Simulation summary

| formula | system | method | remark | result |
|---|---|---|---|---|
| amorphous indium gallium oxide with an atomic In:Ga ratio of 2:1 | O atom (bonded to 4 In; 3.85 Å from the defect) at an O vacancy holding two H (charge 0; as two H on metals; the missing O was bonded to 1 In and 2 Ga; nearest metals Ga at 2.0 Å, Ga at 2.1 Å, In at 2.4 Å, In at 2.9 Å and Ga at 3.6 Å) | HSE06 on r2SCAN geometries | such values missed their lab check; a learned potential made the glass; the sign means little, as η is near 1 | electric quadrupole coupling constant C_Q of the O-17 nucleus -1.86 MHz |
| amorphous gallium zinc oxide with an atomic Ga:Zn ratio of 2:1 | O atom (bonded to 2 Ga and 1 Zn at 1.85 to 1.97 Å), quenched sample no. 5, free of defects | LAK on r2SCAN geometries | such values missed their lab check; a learned potential made the glass | electric quadrupole coupling constant C_Q of the O-17 nucleus 4.95 MHz |
| a-InGaZnO (In:Ga:Zn = 3:2:1) | O atom (of a hydroxyl; neighbours Ga at 1.86 Å (which has 4 O), In at 2.21 Å (6 O); H at 1.027 Å; 1.03 Å from the defect) at interstitial H (charge -1; as a hydroxyl; nearest metals Ga at 2.3 Å, Zn at 2.6 Å, In at 2.7 Å, Ga at 2.7 Å and Ga at 3.0 Å) | LAK on r2SCAN geometries | such values missed their lab check; a learned potential made the glass; it may ionize in a larger cell; metals trap two of the electrons, and in HSE06 such forms are almost never as stable as charge +1 | electric quadrupole coupling constant C_Q of the O-17 nucleus 4.17 MHz; quadrupolar asymmetry parameter η_Q 0.71 |
| amorphous indium gallium oxide with an atomic In:Ga ratio of 1:5 | O atom (bonded to 2 Ga at 1.80 Å), quenched sample no. 8, free of defects | r2SCAN with semicore states | such values missed their lab check; a learned potential made the glass | electric quadrupole coupling constant C_Q of the O-17 nucleus -6.25 MHz |
| amorphous gallium zinc oxide with an atomic Ga:Zn ratio of 1:5 | O atom (bonded to 4 Zn; 3.24 Å from the defect) (the lower in coupling of 2 such) at an O vacancy (charge 0; the missing O was bonded to 4 Zn; nearest metals Zn at 1.5 Å, Zn at 1.5 Å, Zn at 1.9 Å, Zn at 2.4 Å and Zn at 3.4 Å) | DFT (r2SCAN) | such values missed their lab check; a learned potential made the glass | electric quadrupole coupling constant C_Q of the O-17 nucleus 1.63 MHz; quadrupolar asymmetry parameter η_Q 0.65 |
| amorphous indium zinc oxide with an atomic In:Zn ratio of 1:5 | O atom (bonded to 4 Zn; 3.30 Å from the defect) at an O vacancy holding one H (charge -1; as H on metal; the missing O was bonded to 1 In and 3 Zn; nearest metals Zn at 1.6 Å, Zn at 1.9 Å, In at 2.1 Å, Zn at 2.5 Å and Zn at 3.1 Å) | HSE06 on r2SCAN geometries | such values missed their lab check; a learned potential made the glass; it may ionize in a larger cell; metals trap two of the electrons, and in HSE06 such forms are almost never as stable as charge +1; the sign means little, as η is near 1 | electric quadrupole coupling constant C_Q of the O-17 nucleus -1.97 MHz |
| amorphous InGaZnO4 (cooled at 3 K/ps) | O atom (bonded to 1 In, 1 Ga and 1 Zn; 2.57 Å from the defect) at an O vacancy holding one H (charge -1; as H on metal; the missing O was bonded to 2 In and 2 Zn; nearest metals In at 1.7 Å, Zn at 1.9 Å, In at 2.1 Å, Zn at 2.4 Å and Ga at 3.4 Å) | HSE06 on r2SCAN geometries | such values missed their lab check; a learned potential made the glass; it may ionize in a larger cell; metals trap two of the electrons, and in HSE06 such forms are almost never as stable as charge +1 | electric quadrupole coupling constant C_Q of the O-17 nucleus 4.66 MHz |
| amorphous indium zinc oxide with an atomic In:Zn ratio of 1:2 | O atom (bonded to 2 In and 2 Zn at 2.00 to 2.17 Å), quenched sample no. 4, free of defects | r2SCAN with semicore states | such values missed their lab check; a learned potential made the glass | electric quadrupole coupling constant C_Q of the O-17 nucleus -3.92 MHz |
| a-InGaZnO (In:Ga:Zn = 1:4:1) | O atom (bonded to 3 In at 2.03 to 2.14 Å), quenched sample no. 6, free of defects | r2SCAN with semicore states | such values missed their lab check; a learned potential made the glass | electric quadrupole coupling constant C_Q of the O-17 nucleus 5.37 MHz |
| a-InGaZnO (In:Ga:Zn = 2:3:1) | O atom (bonded to 3 In and 1 Zn; to 2 In and 1 Zn without the defect; 3.98 Å from the defect) at interstitial H (charge +1; as a hydroxyl; nearest metals Ga at 2.4 Å, In at 2.5 Å, Ga at 2.5 Å, Ga at 2.8 Å and Ga at 3.0 Å) | DFT (r2SCAN) | such values missed their lab check; a learned potential made the glass; includes a lasting rearrangement of the glass | electric quadrupole coupling constant C_Q of the O-17 nucleus -2.16 MHz; quadrupolar asymmetry parameter η_Q 0.67 |
| a-InGaZnO (In:Ga:Zn = 1:1:2) | O atom (neighbours Ga at 1.84 Å (which has 4 O), Zn at 1.95 Å (4 O), In at 2.04 Å (5 O); 2.58 Å from the defect) at interstitial H (charge -1; as H on metal; nearest metals Zn at 1.7 Å, Ga at 1.7 Å, Zn at 2.6 Å, Ga at 3.2 Å and In at 3.3 Å) | DFT (r2SCAN) | such values missed their lab check; a learned potential made the glass; usually not the lowest form at this charge; includes a lasting rearrangement of the glass | electric quadrupole coupling constant C_Q of the O-17 nucleus 4.25 MHz; quadrupolar asymmetry parameter η_Q 0.47 |
| a-InGaZnO (In:Ga:Zn = 3:1:1) | O atom (bonded to 2 In and 1 Ga; 2.79 Å from the defect) at an O vacancy (charge 0; the missing O was bonded to 3 In and 1 Zn; nearest metals In at 1.8 Å, In at 2.1 Å, Zn at 2.4 Å, In at 2.4 Å and Ga at 2.9 Å) | LAK on r2SCAN geometries | such values missed their lab check; a learned potential made the glass | electric quadrupole coupling constant C_Q of the O-17 nucleus 5.77 MHz |
| amorphous indium gallium oxide with an atomic In:Ga ratio of 1:2 | O atom (bonded to 2 In and 1 Ga; to 1 In and 2 Ga without the defect; 3.13 Å from the defect) at an O vacancy (charge +2; the missing O was bonded to 1 In and 2 Ga; nearest metals In at 2.1 Å, Ga at 2.2 Å, Ga at 2.4 Å, Ga at 3.0 Å and Ga at 3.7 Å) | LAK on r2SCAN geometries | such values missed their lab check; a learned potential made the glass; includes a lasting rearrangement of the glass | electric quadrupole coupling constant C_Q of the O-17 nucleus 1.90 MHz |
| amorphous indium gallium oxide with an atomic In:Ga ratio of 3:1 | O atom (bonded to 1 In and 2 Ga; 2.49 Å from the defect) at an O vacancy (charge +2; the missing O was bonded to 2 In and 2 Ga; nearest metals Ga at 2.3 Å, In at 2.3 Å, Ga at 2.4 Å, In at 2.6 Å and Ga at 3.4 Å) | HSE06 on r2SCAN geometries | such values missed their lab check; a learned potential made the glass; includes a lasting rearrangement of the glass; the sign means little, as η is near 1 | electric quadrupole coupling constant C_Q of the O-17 nucleus -4.21 MHz |
| amorphous gallium zinc oxide with an atomic Ga:Zn ratio of 1:1 | O atom (bonded to 2 Ga and 1 Zn; 4.00 Å from the defect) at an O vacancy holding two H (charge +2; as one H on metal and a hydroxyl; the missing O was bonded to 2 Ga and 1 Zn; nearest metals Ga at 1.8 Å, Zn at 2.2 Å, Ga at 2.9 Å, Zn at 3.1 Å and Ga at 3.2 Å) | DFT (r2SCAN) | such values missed their lab check; a learned potential made the glass | electric quadrupole coupling constant C_Q of the O-17 nucleus 4.65 MHz; quadrupolar asymmetry parameter η_Q 0.86 |
| a-InGaZnO (In:Ga:Zn = 1:2:1) | O atom (bonded to 1 In and 2 Ga; 2.98 Å from the defect) at an O vacancy (charge +2; the missing O was bonded to 2 In, 1 Ga and 1 Zn; nearest metals Ga at 2.1 Å, In at 2.3 Å, Zn at 2.6 Å, In at 3.1 Å and Zn at 3.3 Å) | DFT (r2SCAN) | such values missed their lab check; a learned potential made the glass | electric quadrupole coupling constant C_Q of the O-17 nucleus 5.66 MHz; quadrupolar asymmetry parameter η_Q 0.45 |
| amorphous indium gallium oxide with an atomic In:Ga ratio of 1:1 | O atom (bonded to 3 In and 1 Ga; 2.87 Å from the defect) at interstitial H (charge -1; as a hydroxyl; nearest metals In at 2.5 Å, In at 2.5 Å, In at 2.6 Å, In at 2.8 Å and Ga at 3.0 Å) | HSE06 on r2SCAN geometries | such values missed their lab check; a learned potential made the glass; metals trap two of the electrons, and in HSE06 such forms are almost never as stable as charge +1; includes a lasting rearrangement of the glass | electric quadrupole coupling constant C_Q of the O-17 nucleus -2.74 MHz |
| amorphous In-Ga-Zn oxide (In:Ga:Zn = 1:3:6) | O atom (bonded to 1 Ga and 2 Zn; 2.85 Å from the defect) (the lower in coupling of 2 such) at interstitial H (charge -1; as H on metal; nearest metals Zn at 1.6 Å, Zn at 1.9 Å, Zn at 2.7 Å, Ga at 2.9 Å and Zn at 3.3 Å) | LAK on r2SCAN geometries | such values missed their lab check; a learned potential made the glass; usually not the lowest form at this charge; includes a lasting rearrangement of the glass; the sign means little, as η is near 1 | electric quadrupole coupling constant C_Q of the O-17 nucleus -3.96 MHz |
| amorphous In-Zn oxide (In:Zn = 1:3) | O atom (bonded to 2 In and 2 Zn; 3.01 Å from the defect) at an O vacancy (charge 0; the missing O was bonded to 1 In and 3 Zn; nearest metals Zn at 1.6 Å, Zn at 1.8 Å, Zn at 1.8 Å, In at 2.6 Å and Zn at 3.1 Å) | HSE06 on r2SCAN geometries | such values missed their lab check; a learned potential made the glass; the sign means little, as η is near 1 | electric quadrupole coupling constant C_Q of the O-17 nucleus 1.35 MHz |
| amorphous Ga-Zn oxide (Ga:Zn = 5:1) | O atom (bonded to 2 Ga and 1 Zn; 3.53 Å from the defect) at interstitial H (charge -1; as a hydroxyl; nearest metals Ga at 2.4 Å, Ga at 2.5 Å, Ga at 2.9 Å, Ga at 3.0 Å and Ga at 3.2 Å) | LAK on r2SCAN geometries | such values missed their lab check; a learned potential made the glass; metals trap two of the electrons; includes a lasting rearrangement of the glass; the sign means little, as η is near 1 | electric quadrupole coupling constant C_Q of the O-17 nucleus -4.90 MHz |
| a-InGaZnO (In:Ga:Zn = 4:1:1) | O atom (bonded to 3 In and 1 Zn; 3.04 Å from the defect) at an O vacancy (charge +2; the missing O was bonded to 2 In and 1 Zn; nearest metals Zn at 1.9 Å, In at 1.9 Å, In at 2.3 Å, In at 3.1 Å and In at 3.2 Å) | HSE06 on r2SCAN geometries | such values missed their lab check; a learned potential made the glass; the sign means little, as η is near 1 | electric quadrupole coupling constant C_Q of the O-17 nucleus -3.10 MHz |